Formula & System & Method & Remark & Result \\
\hline
polar orthorhombic (Pca21) HfO2 with Tm on 12.5% of the cation sites and compensating vacancies on 3.12% of the O sites & relaxed lattice parameters and positions (zero stress), one Hf28Tm4O62 SQS, no configurational averaging & r²SCAN+rVV10 & - & mean Bader charge of Tm 2.21 e; mean Bader charge of Hf 2.72 e; mean Bader charge of O -1.37 e \\
polar orthorhombic (Pca21) Hf0.5Zr0.5O2 with Tm on 18.8% of the cation sites and compensating vacancies on 4.69% of the O sites & relaxed lattice parameters and positions (zero stress), one Hf13Zr13Tm6O61 SQS, no configurational averaging & r²SCAN+rVV10 & the polar phase is strongly distorted & mean Bader charge of Tm 2.22 e; mean Bader charge of Hf 2.72 e; mean Bader charge of Zr 2.68 e; mean Bader charge of O -1.37 e \\